First-principles data

Calculations on Al$_{7}$InCd$_{8}$Sb$_{8}$Te$_{8}$ (-411) (P1, no. 1) with r²SCAN yield a surface energy σ of 0.42 J m⁻².
With r²SCAN, we obtain for PbCaO$_{3}$ (010) (Pnma, no. 62) a surface energy σ of 1.06 J m⁻².
Calculations on Pd$_{2}$BaAs$_{2}$ (114) (I4/mmm, no. 139) with r²SCAN yield a surface energy σ of 0.73 J m⁻².
With r²SCAN, we obtain for SnNb$_{3}$C (010) (Cmcm, no. 63) a surface energy σ of 1.79 J m⁻².
With r²SCAN, we obtain for the (001) surface of CsTa(PO4)2 (C2/m) (remark: may be polar) a surface energy σ of 1.10 J m⁻².
With r²SCAN, we obtain for Sn$_{2}$Y (111) (Cmcm, no. 63) a surface energy σ of 0.83 J m⁻².
With r2SCAN+rVV10, we obtain for CF-type Al$_{2}$CaO$_{4}$ (001) a surface energy σ of 1.95 J m⁻².
Calculations on Al$_{3}$Pd$_{4}$La$_{2}$ (131) (Cmce, no. 64) with r²SCAN yield a surface energy σ of 1.13 J m⁻².
With r2SCAN+rVV10, we obtain for CdSe$_{2}$O$_{5}$ (10-1) (C2/c, no. 15) a surface energy σ of 0.37 J m⁻².
Calculations on Zn$_{2}$Zr$_{4}$O (311) (Fd-3m, no. 227) with r²SCAN yield a surface energy σ of 1.85 J m⁻².
Calculations on Mo$_{3}$Nb$_{8}$MnO$_{32}$ (010) (P1, no. 1) with r²SCAN (remark: may be polar) yield a surface energy σ of 0.65 J m⁻².
Calculations on AlFeMn (11-20) (P6$_{3}$/mmc, no. 194) with r²SCAN (remark: perhaps lowered by a distortion) yield a surface energy σ of 1.92 J m⁻².
Calculations on CuBaSiTe$_{3}$ (011) (Pc, no. 7) with r²SCAN yield a surface energy σ of 0.23 J m⁻².
With r²SCAN, we obtain for IrHf$_{7}$BaO$_{16}$ (2-12) (P1, no. 1) (remark: may be polar) a surface energy σ of 1.07 J m⁻².
With r²SCAN, we obtain for Au$_{2}$Cu$_{3}$ (110) (P4/m, no. 83) a surface energy σ of 1.39 J m⁻². Experiment gives Cu0.6Au0.4 (alloy) a mean surface energy of 0.93 J/m² (1123 K).
With r2SCAN+rVV10, we obtain for Zr$_{2}$Ba$_{3}$S$_{7}$ (101) (I4/mmm, no. 139) a surface energy σ of 0.65 J m⁻².
Calculations on ErAgRb$_{2}$Cl$_{6}$ (210) (Fm-3m, no. 225) with r2SCAN+rVV10 yield a surface energy σ of 0.32 J m⁻².
Calculations on Bi$_{8}$Ga$_{15}$CuP$_{8}$ (011) (C2, no. 5) with r2SCAN+rVV10 yield a surface energy σ of 0.71 J m⁻².
With r²SCAN, we obtain for the (021) surface of CaPdSn2 (Cmcm) a surface energy σ of 0.61 J m⁻².
With r2SCAN+rVV10, we obtain for Cd$_{2}$Ge$_{2}$SbAs$_{3}$ (100) (C2, no. 5) a surface energy σ of 0.72 J m⁻².
With r2SCAN+rVV10, we obtain for the (0 0 1) surface of Dy2NiSb4 (P-4m2, #115) (spin-restricted) a surface energy σ of 0.98 J m⁻².
Calculations on Al$_{2}$ZnSe$_{2}$S$_{2}$ (11-1) (C2, no. 5) with r2SCAN+rVV10 (remark: may be polar) yield a surface energy σ of 0.72 J m⁻².
With r2SCAN+rVV10, we obtain for Pt$_{4}$Ba$_{3}$Sb$_{4}$ (121) (Immm, no. 71) a surface energy σ of 0.58 J m⁻².
With r²SCAN, we obtain for Cu$_{3}$Sc (001) (I4/mmm, no. 139) a surface energy σ of 1.65 J m⁻².